Relaxed structures from a DFT study of interstitial O near the interface of amorphous Al2O3 on amorphous InGaZnO4

They can include metastable forms and reference structures, such as a clean host or a free molecule. Learned potentials proposed many of the starting structures, and made any amorphous part.

A periodic cell (Al52Ga20In20O159Zn20), relaxed in r2SCAN:
271
Lattice="11 0 0 0 11 0 0 0 25.6374" pbc="T T T"
O 7.537 9.451 0.225
O 0.272 9.906 0.235
Ga 8.238 3.751 0.343
In 2.512 3.977 0.442
O 5.658 7.144 0.624
Zn 6.894 0.232 0.656
Zn 3.519 0.574 0.678
In 9.389 9.095 1.045
Ga 5.652 5.267 1.068
O 8.873 5.339 1.143
In 3.541 7.491 1.099
O 5.859 3.224 1.169
In 10.87 6.145 1.24
O 1.358 7.713 1.162
O 3.795 5.368 1.318
O 3.034 2.222 1.643
O 9.076 2.657 1.603
Zn 10.981 2.884 1.636
O 3.326 9.815 1.574
O 0.397 0.955 1.737
Zn 1.452 9.644 1.849
O 0.873 4.468 2.229
O 5.803 0.286 2.346
O 8.78 10.596 2.456
Ga 5.789 2.119 2.571
O 9.614 7.561 2.55
O 6.332 5.555 2.873
Zn 8.383 5.814 2.996
Ga 10.351 0.299 3.083
O 4.26 7.701 3.092
Ga 2.819 2.031 3.433
Zn 8.842 2.877 3.5
O 0.386 9.733 3.508
In 4.256 9.884 3.467
O 1.013 6.72 3.735
O 7.15 2.085 3.822
O 4.578 2.678 3.887
Zn 4.944 4.687 3.978
Ga 1.306 4.872 3.997
Ga 10.707 7.998 3.987
O 2.892 0.36 4.142
In 7.353 10.914 4.113
O 9.325 4.544 4.275
Zn 2.835 7.129 4.281
In 5.992 7.313 4.293
O 1.638 3.006 4.408
O 6.004 9.378 4.447
O 10.095 1.466 4.48
O 3.174 5.202 4.584
O 7.897 6.88 4.99
Zn 1.595 10.208 5.037
O 2.938 8.841 5.136
Ga 5.688 2.415 5.5
O 6.139 4.225 5.537
O 8.739 10.052 5.462
Zn 0.099 2.951 5.672
O 10.622 8.13 5.791
O 6.555 0.879 5.928
O 0.817 4.903 5.921
In 8.244 4.974 5.972
O 5.039 6.831 6.136
In 2.764 4.038 6.388
In 9.742 0.539 6.464
O 4.118 2.321 6.593
In 8.627 8.23 6.581
Zn 0.252 6.533 6.743
O 0.8 10.751 6.728
In 3.85 8.294 6.939
O 9.692 2.618 7.021
Zn 2.708 0.932 7.116
O 1.467 2.518 7.194
O 4.109 10.4 7.316
Zn 5.618 5.387 7.368
O 9.363 6.3 7.391
O 1.716 7.679 7.612
In 6.32 10.815 7.657
O 7.392 4.42 7.801
O 7.007 8.807 7.792
Ga 0.787 9.291 7.886
O 3.973 4.508 8.034
O 8.409 0.401 8.124
In 8.064 2.54 8.498
Ga 4.393 2.713 8.548
O 6.054 1.864 8.633
O 10.091 9.044 8.62
In 0.228 3.043 8.816
Zn 8.497 5.508 9.028
O 3.306 1.172 9.14
O 4.165 8.325 9.05
Ga 3.845 10.222 9.223
O 5.912 6.112 9.262
O 1.922 9.767 9.345
O 10.922 1.119 9.571
O 9.407 3.797 9.632
Zn 2.239 7.608 9.576
In 6.281 8.145 9.652
O 5.672 10.38 9.807
O 1.711 3.879 9.995
In 9.338 10.898 9.956
Zn 1.618 0.51 10.141
Ga 9.975 7.885 10.122
O 8.302 7.064 10.223
Ga 4.686 5.277 10.334
O 4.554 3.41 10.372
O 0.481 6.914 10.37
Zn 6.093 1.255 10.537
O 8.048 1.475 10.575
O 3.194 6.409 10.76
Ga 2.898 2.98 11.176
O 9.768 9.359 11.286
In 1.254 5.33 11.572
O 2.183 1.389 11.721
In 9.168 2.826 11.695
O 3.384 9.363 11.822
O 5.436 5.925 12.008
Zn 7.521 6.269 11.959
Ga 4.224 7.506 11.971
O 5.895 8.483 11.953
O 5.224 1.219 12.226
O 10.937 3.707 12.162
O 8.133 4.531 12.389
Zn 5.011 10.324 12.375
O 2.869 4.224 12.506
O 10.145 1.112 12.784
Ga 0.966 1.277 13.081
Ga 9.812 8.912 13.074
O 8.31 7.739 13.197
Ga 2.297 9.128 13.323
Zn 4.362 4.89 13.437
O 0.568 8.257 13.401
O 3.269 7.354 13.509
Ga 5.952 2.035 13.664
O 0.663 5.571 13.658
O 7.808 2.195 13.761
Ga 6.705 8.44 13.754
Al 0.015 3.983 13.911
O 1.526 10.751 13.937
O 5.885 3.835 14.006
Al 7.763 4.07 14.051
O 6.266 10.195 14.051
O 1.009 2.598 14.335
Al 0.692 6.963 14.635
O 9.508 9.927 14.552
In 9.318 1.057 14.78
O 9.482 3.852 14.832
O 7.486 5.592 15.026
O 3.134 9.239 15.097
O 5.769 7.627 15.221
O 4.162 5.714 15.346
Al 3.676 7.521 15.323
O 5.342 1.457 15.351
O 10.229 7.222 15.563
Al 1.974 10.437 15.679
Al 6.198 10.934 15.656
O 3.098 3.421 15.82
Al 5.862 5.731 15.838
O 2.003 6.781 15.76
Al 8.669 6.49 16.041
Al 9.864 8.962 15.996
Al 1.423 2.541 16.09
Al 2.503 5.065 16.113
O 7.845 0.299 16.206
O 2.272 1.018 16.286
O 0.718 4.27 16.338
O 10.547 1.872 16.433
Al 4.638 2.788 16.375
O 8.238 8.256 16.364
O 0.471 9.662 16.389
Al 9.857 3.579 16.664
O 5.78 4.13 16.764
O 5.554 9.76 16.795
Al 6.563 8.247 16.946
O 8.09 2.793 17.225
O 8.944 5.147 17.19
O 4 7.677 17.296
O 6.695 6.431 17.367
Al 7.312 4.312 17.618
O 2.747 10.173 17.666
Al 7.928 1.134 17.767
O 4.353 1.957 17.884
O 2.611 5.215 17.889
Al 4.213 9.325 17.855
Al 2.68 1.077 18.122
O 1.556 2.548 18.079
Al 0.997 9.582 18.101
Al 2.788 6.885 18.341
O 10.304 3.486 18.504
Al 1.122 4.312 18.483
O 6.516 0.513 18.637
O 1.443 7.962 18.589
O 9.347 0.766 18.748
Al 10.902 1.775 18.663
O 6.808 8.533 18.724
O 10.258 9.055 18.659
O 0.111 5.758 18.79
O 0.894 0.196 18.85
Al 9.475 5.055 19.202
Al 7.262 6.815 19.172
O 7.505 4.776 19.312
Al 10.796 7.406 19.325
Al 5.183 1.548 19.431
O 9.004 6.857 19.44
O 4.564 9.35 19.645
Al 9.483 10.268 19.684
O 3.4 0.942 19.828
Al 6.399 9.979 19.803
O 3.468 6.731 19.968
O 1.761 4.25 20.308
O 6.113 2.788 20.393
O 5.991 6.418 20.35
O 0.399 1.889 20.462
O 8.001 10.175 20.556
Al 0.953 0.207 20.735
Al 6.201 4.616 20.759
Al 4.842 7.745 20.786
O 2.139 9.851 20.849
O 5.577 0.381 20.873
O 9.789 4.694 20.917
Al 3.025 5.335 20.916
Al 3.827 10.588 20.913
O 0.501 7.25 21.045
O 10.482 10.272 21.103
O 4.459 4.49 21.442
Al 1.272 2.972 21.473
O 6.16 8.806 21.496
Al 0.108 5.613 21.845
Al 1.728 8.382 21.793
Al 6.547 1.714 21.855
O 3.531 8.132 22.052
Al 7.565 9.626 22.176
O 8.266 2.301 22.277
O 7.262 4.835 22.266
O 2.695 2.398 22.408
Al 8.919 4.103 22.364
O 2.006 5.819 22.37
O 0.976 0.457 22.556
O 0.252 3.824 22.633
O 3.861 10.9 22.745
Al 10.588 10.252 22.911
O 6.934 0.099 23.04
Al 3.967 3.577 22.958
O 9.052 9.069 23.006
O 5.542 2.525 23.103
O 9.863 5.95 23.083
Al 2.476 0.863 23.291
O 0.772 8.861 23.285
O 2.639 4.891 23.36
O 5.095 6.397 23.493
Al 6.635 5.711 23.676
Al 4.13 7.798 23.662
Al 9.293 7.442 23.768
Al 5.31 10.76 23.759
Al 8.679 1.717 23.914
O 9.975 0.522 24.212
O 7.601 7.13 24.2
O 9.262 3.534 24.256
O 5.323 9.054 24.255
Al 0.048 3.915 24.361
O 4.002 3.359 24.754
O 2.796 7.954 24.772
O 2.142 0.515 24.95
Al 5.668 2.624 24.978
Al 1.026 8.364 25.042
O 6.663 4.59 25.082
O 5.167 0.776 25.215
O 7.458 1.923 25.193
O 10.25 7.669 25.243
Al 6.549 8.174 25.197
O 0.589 2.563 25.346
O 0.826 5.151 25.301
Al 0.447 0.735 25.505

A periodic cell (Al52Ga20In20O159Zn20, charge -1, net moment 1 μB), relaxed in r2SCAN:
271
Lattice="11 0 0 0 11 0 0 0 25.6374" pbc="T T T"
O 0.204 9.887 0.233
Ga 8.389 3.656 0.291
O 5.534 7.174 0.335
O 7.535 9.445 0.263
In 2.555 3.857 0.52
Zn 3.494 0.525 0.605
Zn 6.861 0.203 0.671
Ga 5.69 5.315 0.997
In 3.532 7.503 1.036
O 5.774 3.261 1.108
O 1.378 7.732 1.094
In 9.38 9.038 1.053
O 9.192 5.136 1.237
In 0.028 6.114 1.179
O 3.822 5.359 1.261
O 9.065 2.511 1.613
O 3.316 9.807 1.587
O 3.081 2.124 1.69
Zn 10.961 2.853 1.657
O 0.408 0.91 1.75
Zn 1.435 9.698 1.805
O 0.988 4.387 2.189
O 5.81 0.292 2.382
Ga 5.765 2.139 2.519
O 9.617 7.513 2.539
O 8.777 10.54 2.493
O 6.394 5.619 2.802
Zn 8.462 5.78 2.952
O 4.324 7.69 3.031
Ga 10.343 0.27 3.091
Ga 2.846 1.985 3.476
Zn 8.844 2.858 3.497
O 0.397 9.699 3.493
In 4.265 9.874 3.462
O 1.047 6.682 3.634
O 7.123 2.115 3.793
O 4.591 2.701 3.873
Zn 5.007 4.707 3.924
Ga 1.361 4.844 3.965
Ga 10.731 7.951 3.951
In 7.36 10.924 4.122
O 2.925 0.338 4.231
Zn 2.879 7.103 4.202
O 9.351 4.511 4.284
In 6.036 7.325 4.295
O 1.658 2.985 4.416
O 10.095 1.448 4.486
O 3.219 5.186 4.537
O 6.006 9.387 4.47
O 7.924 6.884 5.013
Zn 1.588 10.141 5.035
O 2.949 8.786 5.101
Ga 5.731 2.432 5.465
O 6.174 4.248 5.502
O 8.745 10.053 5.491
Zn 0.105 2.962 5.667
O 10.65 8.093 5.75
O 6.617 0.913 5.939
O 0.862 4.913 5.884
In 8.266 4.98 5.971
O 5.06 6.821 6.122
In 2.799 4.024 6.357
In 9.76 0.536 6.485
O 4.16 2.318 6.568
In 8.668 8.226 6.595
Zn 0.286 6.525 6.741
O 0.816 10.73 6.721
In 3.861 8.279 6.92
O 9.716 2.619 7.031
Zn 2.744 0.926 7.061
O 1.493 2.517 7.178
O 4.136 10.386 7.283
Zn 5.636 5.389 7.373
O 9.403 6.286 7.394
O 1.732 7.68 7.61
In 6.352 10.815 7.652
O 7.412 4.421 7.8
O 7.034 8.802 7.799
Ga 0.806 9.294 7.907
O 3.986 4.497 8.009
O 8.429 0.404 8.149
In 8.077 2.544 8.519
Ga 4.402 2.707 8.544
O 6.067 1.869 8.648
O 10.106 9.029 8.613
In 0.247 3.028 8.805
Zn 8.533 5.499 9.033
O 4.181 8.321 9.03
O 3.317 1.159 9.099
Ga 3.867 10.219 9.192
O 5.911 6.103 9.265
O 1.948 9.758 9.349
O 10.948 1.09 9.53
O 9.437 3.793 9.644
Zn 2.253 7.593 9.578
In 6.29 8.139 9.656
O 5.685 10.384 9.789
O 1.696 3.878 10.009
In 9.349 10.916 9.998
Zn 1.648 0.511 10.128
Ga 9.981 7.884 10.129
O 8.312 7.054 10.223
O 4.531 3.411 10.371
Ga 4.694 5.276 10.356
O 0.484 6.904 10.361
Zn 6.102 1.249 10.555
O 8.059 1.495 10.589
O 3.203 6.406 10.762
Ga 2.882 2.991 11.201
O 9.766 9.354 11.294
In 1.204 5.312 11.594
O 2.183 1.382 11.714
In 9.195 2.824 11.738
O 3.377 9.355 11.838
O 5.894 8.482 11.94
O 5.442 5.922 12.019
Zn 7.53 6.27 11.976
Ga 4.223 7.507 11.976
O 5.21 1.219 12.234
O 10.967 3.657 12.247
O 8.125 4.521 12.38
Zn 4.987 10.324 12.397
O 2.852 4.237 12.525
O 10.131 1.052 12.772
Ga 0.954 1.24 13.074
Ga 9.806 8.931 13.1
O 8.301 7.753 13.196
Ga 2.296 9.112 13.348
O 0.554 8.265 13.409
Zn 4.345 4.908 13.456
O 3.279 7.337 13.514
O 0.579 5.604 13.623
Ga 5.919 2.035 13.689
O 7.778 2.169 13.746
Ga 6.689 8.431 13.761
O 5.876 3.84 14.001
Al 0.076 3.981 14.04
Al 7.756 4.051 14.043
O 6.245 10.189 14.045
O 1.539 10.736 13.955
O 1.035 2.526 14.336
Al 0.653 6.967 14.642
O 9.503 9.927 14.591
In 9.303 1.063 14.794
O 9.453 3.777 14.817
O 7.475 5.576 15.01
O 3.136 9.222 15.108
O 5.75 7.602 15.212
Al 3.659 7.501 15.345
O 5.311 1.448 15.378
O 4.145 5.695 15.366
O 10.204 7.218 15.592
O 1.986 6.77 15.725
Al 1.974 10.415 15.717
Al 6.176 10.921 15.658
Al 5.848 5.672 15.832
O 3.088 3.417 15.867
Al 9.846 8.958 16.05
Al 1.431 2.526 16.093
O 0.68 4.272 16.106
Al 2.467 5.068 16.129
Al 8.637 6.482 16.052
O 7.819 0.286 16.206
O 2.264 1.003 16.324
O 8.197 8.244 16.353
O 0.475 9.628 16.408
O 10.555 1.867 16.457
Al 4.594 2.74 16.453
Al 9.835 3.568 16.653
O 5.762 4.08 16.779
O 5.525 9.742 16.767
Al 6.515 8.221 16.926
O 8.085 2.762 17.193
O 8.921 5.116 17.16
O 3.99 7.654 17.326
O 6.673 6.383 17.351
Al 7.307 4.268 17.618
O 2.717 10.132 17.658
Al 7.874 1.119 17.773
O 2.55 5.24 17.901
Al 4.208 9.319 17.867
O 4.28 1.913 17.965
O 1.542 2.592 18.07
Al 1.008 9.545 18.137
Al 2.62 1.037 18.177
O 10.297 3.495 18.486
Al 2.841 6.875 18.468
Al 10.872 1.782 18.614
Al 1.154 4.317 18.633
O 1.426 7.903 18.621
O 10.224 9.063 18.608
O 6.467 0.522 18.651
O 9.318 0.781 18.724
O 6.753 8.497 18.693
O 0.872 0.219 18.807
O 0.088 5.727 18.857
Al 7.206 6.805 19.127
Al 9.446 5.011 19.24
O 7.514 4.654 19.322
O 8.935 6.805 19.327
Al 10.699 7.401 19.284
Al 5.083 1.435 19.514
O 4.552 9.447 19.591
Al 9.463 10.284 19.65
Al 6.335 9.911 19.824
O 3.323 0.816 19.922
O 3.548 6.703 20.093
O 6.027 6.318 20.344
O 0.405 1.937 20.424
O 5.97 2.785 20.436
O 1.837 4.282 20.35
O 7.981 10.136 20.488
Al 0.934 0.235 20.714
Al 6.207 4.572 20.772
O 1.91 9.725 20.755
O 5.642 0.335 20.941
O 9.786 4.683 20.97
O 0.076 7.429 21.017
Al 3.642 10.29 20.971
Al 2.955 5.422 21.131
O 10.389 10.432 21.097
Al 4.977 7.499 21.188
Al 1.272 3.007 21.452
O 6.236 8.77 21.46
Al 6.622 1.661 21.738
O 4.387 4.506 21.678
Al 1.607 8.178 21.745
Al 0.067 5.756 21.85
O 3.562 8.503 21.944
Al 7.629 9.614 22.135
O 8.229 2.37 22.22
O 1.847 6.317 22.19
O 7.188 4.851 22.301
O 2.685 2.459 22.377
Al 8.859 4.208 22.432
O 0.987 0.493 22.528
O 0.485 3.997 22.659
O 3.793 10.944 22.753
Al 10.599 10.256 22.867
Al 4.154 3.295 22.965
O 5.066 6.794 22.979
O 9.083 9.06 22.988
O 7.166 0.144 23.057
O 5.487 2.063 23.098
O 9.773 5.918 23.108
Al 2.451 0.933 23.319
O 0.75 8.871 23.258
Al 5.361 0.069 23.611
Al 4.108 8.177 23.582
Al 6.399 5.753 23.652
Al 8.544 1.568 23.794
Al 9.218 7.434 23.751
O 7.475 7.227 24.049
O 9.948 0.51 24.179
O 9.326 3.509 24.188
O 5.376 9.302 24.167
Al 0.095 3.902 24.34
O 5.437 4.368 24.344
O 3.68 2.871 24.678
O 2.813 8.079 24.727
O 2.061 0.45 24.949
Al 5.571 2.598 25.012
Al 1.004 8.402 24.982
O 7.433 2.025 25.141
Al 6.519 8.302 25.078
O 1.019 5.106 25.224
O 10.223 7.625 25.221
O 5.213 0.757 25.286
O 0.545 2.543 25.374
O 7.167 5.039 25.395
Al 0.375 0.72 25.487

A periodic cell (Al52Ga20In20O159Zn20, charge -1, net moment 1 μB), relaxed in r2SCAN:
271
Lattice="11 0 0 0 11 0 0 0 25.6374" pbc="T T T"
O 0.261 9.88 0.222
Ga 8.313 3.741 0.284
O 7.546 9.379 0.282
O 5.546 7.07 0.383
In 2.563 3.852 0.521
Zn 3.546 0.52 0.643
Zn 6.961 0.179 0.701
Ga 5.672 5.223 1.028
In 3.53 7.431 1.046
In 9.416 9.032 1.047
O 9.007 5.303 1.097
O 1.375 7.692 1.093
O 5.833 3.161 1.191
In 10.963 6.1 1.155
O 3.822 5.298 1.366
O 9.063 2.654 1.615
Zn 10.965 2.85 1.634
O 3.335 9.78 1.581
O 0.375 0.923 1.726
O 3.046 2.11 1.7
Zn 1.461 9.634 1.809
O 0.924 4.415 2.194
O 5.836 0.223 2.393
O 9.645 7.507 2.541
O 8.783 10.551 2.464
Ga 5.799 2.057 2.587
O 6.394 5.567 2.808
Zn 8.45 5.771 2.931
O 4.327 7.666 3.037
Ga 10.354 0.262 3.087
Ga 2.847 1.968 3.487
Zn 8.85 2.852 3.512
O 0.406 9.694 3.484
In 4.276 9.844 3.465
O 1.075 6.688 3.672
O 7.165 2.05 3.834
O 4.602 2.648 3.902
Zn 4.998 4.659 3.917
Ga 1.352 4.843 3.965
Ga 10.75 7.942 3.96
In 7.368 10.877 4.144
O 2.928 0.313 4.22
Zn 2.904 7.08 4.238
O 9.343 4.53 4.262
In 6.03 7.288 4.301
O 1.653 2.98 4.405
O 10.111 1.438 4.484
O 3.222 5.158 4.545
O 6.008 9.35 4.493
O 7.92 6.878 5.021
Zn 1.598 10.129 5.037
O 2.963 8.778 5.112
Ga 5.725 2.406 5.505
O 6.177 4.219 5.504
O 8.768 10.041 5.492
Zn 0.117 2.946 5.669
O 10.656 8.092 5.757
O 0.857 4.901 5.888
O 6.593 0.874 5.956
In 8.27 4.972 5.966
O 5.048 6.801 6.131
In 2.798 4.021 6.365
In 9.767 0.534 6.49
O 4.149 2.309 6.59
In 8.671 8.218 6.604
Zn 0.292 6.519 6.741
O 0.824 10.726 6.721
In 3.874 8.278 6.934
O 9.709 2.62 7.02
Zn 2.736 0.915 7.084
O 1.49 2.511 7.184
O 4.129 10.38 7.305
Zn 5.638 5.379 7.381
O 9.408 6.279 7.394
O 1.739 7.675 7.612
In 6.348 10.807 7.68
O 7.414 4.423 7.798
O 7.036 8.795 7.808
Ga 0.809 9.287 7.905
O 3.985 4.495 8.018
O 8.431 0.405 8.152
In 8.078 2.545 8.518
Ga 4.398 2.706 8.558
O 10.105 9.025 8.603
O 6.067 1.875 8.654
In 0.249 3.034 8.809
Zn 8.533 5.501 9.033
O 4.186 8.318 9.047
O 3.317 1.157 9.116
Ga 3.863 10.214 9.214
O 5.914 6.1 9.271
O 1.942 9.754 9.354
O 10.95 1.092 9.519
O 9.439 3.795 9.641
Zn 2.25 7.59 9.579
In 6.295 8.135 9.667
O 5.686 10.389 9.802
O 1.699 3.884 10.011
In 9.35 10.927 10.003
Zn 1.643 0.509 10.133
Ga 9.982 7.889 10.123
O 8.314 7.058 10.223
O 4.532 3.416 10.38
Ga 4.694 5.28 10.364
O 0.481 6.907 10.36
Zn 6.102 1.261 10.563
O 8.059 1.506 10.589
O 3.201 6.41 10.769
Ga 2.882 2.997 11.207
O 9.772 9.361 11.287
In 1.207 5.321 11.596
O 2.18 1.389 11.713
In 9.196 2.837 11.739
O 3.379 9.373 11.834
O 5.894 8.495 11.943
O 5.441 5.936 12.022
Zn 7.532 6.283 11.982
Ga 4.223 7.52 11.976
O 5.205 1.234 12.238
O 10.969 3.669 12.249
O 8.125 4.533 12.374
Zn 4.989 10.339 12.402
O 2.853 4.244 12.529
O 10.13 1.065 12.762
Ga 0.951 1.256 13.072
Ga 9.81 8.945 13.093
O 8.304 7.771 13.189
Ga 2.295 9.13 13.346
O 0.556 8.279 13.407
Zn 4.345 4.918 13.457
O 3.275 7.359 13.512
O 0.581 5.62 13.622
Ga 5.92 2.051 13.69
O 7.779 2.183 13.741
Ga 6.695 8.453 13.759
O 5.88 3.856 14
Al 0.081 3.996 14.043
Al 7.759 4.067 14.039
O 6.253 10.212 14.044
O 1.536 10.753 13.954
O 1.042 2.54 14.332
Al 0.653 6.982 14.642
O 9.509 9.949 14.577
In 9.306 1.082 14.791
O 9.453 3.788 14.81
O 7.479 5.598 14.998
O 3.132 9.242 15.107
O 5.749 7.625 15.201
Al 3.661 7.522 15.341
O 5.319 1.47 15.383
O 4.147 5.714 15.361
O 10.204 7.239 15.592
O 1.987 6.786 15.725
Al 1.973 10.436 15.714
Al 6.185 10.944 15.659
Al 5.853 5.696 15.821
O 3.091 3.433 15.868
Al 9.849 8.983 16.037
Al 1.431 2.54 16.092
O 0.681 4.287 16.092
Al 2.468 5.081 16.124
Al 8.63 6.506 16.053
O 7.83 0.301 16.209
O 2.272 1.021 16.327
O 8.2 8.277 16.335
O 10.559 1.884 16.445
O 0.472 9.659 16.409
Al 4.598 2.76 16.457
Al 9.837 3.581 16.647
O 5.765 4.105 16.774
O 5.521 9.764 16.759
Al 6.522 8.254 16.916
O 8.924 5.13 17.148
O 8.089 2.775 17.186
O 6.688 6.42 17.324
O 3.987 7.679 17.31
Al 7.312 4.279 17.608
O 2.722 10.155 17.673
Al 7.886 1.135 17.776
O 2.543 5.257 17.897
Al 4.213 9.339 17.869
O 4.287 1.935 17.973
O 1.543 2.613 18.068
Al 1.004 9.577 18.14
Al 2.626 1.061 18.184
Al 2.818 6.906 18.429
O 10.3 3.516 18.484
O 6.472 0.529 18.638
Al 10.883 1.812 18.639
Al 1.147 4.335 18.637
O 1.404 7.924 18.591
O 10.226 9.102 18.624
O 9.328 0.818 18.739
O 6.764 8.532 18.681
O 0.873 0.248 18.813
O 0.087 5.747 18.86
Al 7.211 6.829 19.103
Al 9.438 5.037 19.227
O 7.509 4.694 19.3
O 8.939 6.835 19.298
Al 10.694 7.427 19.275
Al 5.108 1.474 19.521
O 4.564 9.447 19.6
Al 9.482 10.323 19.667
Al 6.352 9.957 19.814
O 3.314 0.854 19.942
O 3.52 6.776 20.055
O 6.016 6.357 20.293
O 0.442 1.962 20.446
O 6.037 2.785 20.417
O 1.818 4.296 20.351
O 7.995 10.176 20.492
Al 0.968 0.256 20.716
Al 6.158 4.592 20.737
O 1.93 9.742 20.735
O 5.625 0.375 20.93
O 9.751 4.713 20.958
O 0.071 7.45 21.012
Al 3.674 10.329 20.975
Al 2.961 5.454 21.064
Al 4.967 7.575 21.088
O 10.411 10.464 21.118
O 6.236 8.817 21.446
Al 1.31 3.027 21.488
O 4.383 4.485 21.47
Al 1.617 8.194 21.722
Al 6.601 1.703 21.804
Al 0.058 5.766 21.832
O 3.56 8.547 21.952
Al 7.629 9.643 22.127
O 8.265 2.358 22.247
O 1.858 6.33 22.155
O 7.122 4.827 22.305
Al 8.821 4.227 22.412
O 1.057 0.506 22.526
O 2.705 2.57 22.532
O 0.452 4.013 22.648
O 5.13 6.854 22.843
O 3.871 10.998 22.773
Al 10.629 10.263 22.875
O 7.074 0.125 23.05
Al 4.18 3.501 23.014
O 9.054 9.046 23.005
O 9.76 5.913 23.102
O 5.615 2.383 23.162
Al 2.509 0.963 23.326
O 0.774 8.881 23.253
Al 4.093 8.102 23.561
Al 6.298 5.694 23.662
Al 5.383 10.892 23.697
Al 8.659 1.662 23.844
Al 9.18 7.41 23.764
O 4.57 5.021 23.957
O 7.469 7.09 24.149
O 10.005 0.516 24.174
O 9.313 3.514 24.212
O 5.358 9.18 24.236
Al 0.093 3.914 24.333
O 2.817 8.003 24.726
O 3.946 3.011 24.825
O 2.131 0.502 24.96
Al 1.018 8.369 24.97
Al 5.718 2.52 25.061
O 6.738 4.587 25.143
Al 6.529 8.205 25.145
O 7.519 1.898 25.206
O 1.012 5.107 25.23
O 10.236 7.63 25.202
O 5.26 0.707 25.282
O 0.579 2.551 25.349
Al 0.432 0.718 25.487
